Computed values

Within DFT (r2SCAN), IrPtSrO₆ (P312, trigonal) (at T = 600 K) is found to have a frequency below which phonons contribute 50% of κ_L in 100 nm grains of 73 1/cm and a frequency below which phonons contribute 90% of κ_L in 100 nm grains of 193 1/cm.